DFT results

Calculations on ZrRuCoGe in P$\bar{4}$3m with MACE-MPA-0 (machine-learned potential) yield a formation energy of -0.48 eV per atom. Calculations on CuI$_{2}$ in C2/m with DFT (r2SCAN) (remark: doubtful: it includes the strain energy of another functional's geometry) yield a formation energy of -0.31 eV per atom. Calculations on YPd$_{5}$Te in P4/mmm with revTPSS yield a formation energy of -0.58 eV per atom. Calculations on NbWRe$_{2}$Te$_{8}$ in Pmm2 with r2SCAN+rVV10 yield a formation energy of -0.10 eV per atom. With DFT-PBEsol, we obtain for Ba$_{2}$OsBiO$_{6}$ in R$\bar{3}$ a formation energy of -1.93 eV per atom. With DFT (r2SCAN), we obtain for TaMoB in Cmcm a formation energy of -0.59 eV per atom. Calculations on Rh$_{4}$As$_{4}$Te$_{3}$Se in R3 with DFT (r2SCAN) yield a formation energy of -0.57 eV per atom. With vdW-DF-C09, we obtain for CrCu2Pd in Fm-3m (remark: not the ground state; doubtful: it includes the strain energy of another functional's geometry) a formation energy of 0.20 eV per atom. With SCAN, we obtain for LaYMgAl in P4mm (remark: doubtful: it includes the strain energy of another functional's geometry) a formation energy of -0.29 eV per atom. Calculations on Nb$_{2}$Ru$_{5}$Al in Pmmm with WC (remark: doubtful: it includes the strain energy of another functional's geometry) yield a formation energy of -0.25 eV per atom. Calculations on NiPt$_{5}$Cu$_{4}$ in P4/mmm with DFT (r2SCAN) yield a formation energy of -0.15 eV per atom. Calculations on Nb$_{2}$MnFeIr$_{2}$Al$_{2}$ in P$\bar{4}$m2 with DFT-PBEsol yield a formation energy of -0.55 eV per atom. With DFT-PBEsol, we obtain for Ni$_{6}$IrCo in P4/mmm a formation energy of 0.04 eV per atom. With DFT (r2SCAN), we obtain for La$_{2}$Au$_{3}$Sn$_{6}$ in I4mm a formation energy of -0.54 eV per atom. With DFT-PBEsol, we obtain for SrNi$_{2}$Ga$_{5}$ in Immm a formation energy of -0.47 eV per atom. Calculations on Ti$_{2}$Nb$_{2}$CN in P3m1 with MS1 yield a formation energy of -0.84 eV per atom. With revTPSS, we obtain for ordered TiSe$_{0.75}$S$_{0.25}$ in C2 (remark: doubtful: it includes the strain energy of another functional's geometry) a formation energy of -1.32 eV per atom. Calculations on C7H8O2Te in P-1 with r2SCAN+D3(BJ) yield a formation energy of -0.18 eV per atom. Calculations on Zr$_{2}$Ir$_{2}$Cu in C2/c with DFT-PBEsol yield a formation energy of -0.58 eV per atom. With AM05, we obtain for La$_{6}$HfSc$_{2}$ in C2/m (C2/m ordered phase, 67% dissimilar pairs) (remark: doubtful: it includes the strain energy of another functional's geometry) a formation energy of 0.12 eV per atom. With PET-OMat-S+D3(BJ) (machine-learned potential), we obtain for C$_{18}$H$_{12}$N$_{4}$ in P$\bar{1}$ a formation energy of 0.05 eV per atom. With DFT-PBEsol, we obtain for In5N2As2Sb in Cm a formation energy of 0.06 eV per atom. With PBEsol+D3(BJ), we obtain for CaS$_{2}$C$_{2}$O$_{6}$Br$_{6}$ in R$\bar{3}$ (remark: doubtful: it includes the strain energy of another functional's geometry) a formation energy of -1.09 eV per atom. With PET-OMat-S (machine-learned potential), we obtain for C14H10P2 in P21/c (remark: doubtful: it includes the strain energy of another functional's geometry) a formation energy of 0.01 eV per atom. Calculations on Sc$_{2}$Ni$_{2}$Se$_{7}$ in Fd$\bar{3}$m with revTPSS (remark: doubtful: it includes the strain energy of another functional's geometry) yield a formation energy of -0.83 eV per atom. Calculations on ordered Sn$_{0.5}$Ge$_{0.4}$Si$_{0.1}$ in Cm with TPSS (remark: doubtful: it includes the strain energy of another functional's geometry) yield a formation energy of 0.05 eV per atom. With DFT-PBEsol, we obtain for HgSn$_{2}$Se$_{3}$ in I4/mmm a formation energy of -0.33 eV per atom. With DFT (r2SCAN), we obtain for CdZn$_{4}$S$_{3}$Te$_{2}$ in Imm2 a formation energy of -0.73 eV per atom. With hybrid DFT (HSE06), we obtain for Fe$_{3}$Co$_{3}$Mn$_{2}$ in Fmmm (remark: doubtful: it includes the strain energy of another functional's geometry) a formation energy of 0.31 eV per atom. Calculations on AuZn$_{5}$ in Cmmm with MACE-MPA-0 (machine-learned potential) yield a formation energy of -0.09 eV per atom. With DFT (r2SCAN), we obtain for RbKMg2BiSb in Amm2 (remark: doubtful: it includes the strain energy of another functional's geometry) a formation energy of -0.67 eV per atom. Calculations on SnGeSb in P$\bar{3}$m1 with hybrid DFT (HSE06) (remark: doubtful: it includes the strain energy of another functional's geometry) yield a formation energy of 0.15 eV per atom.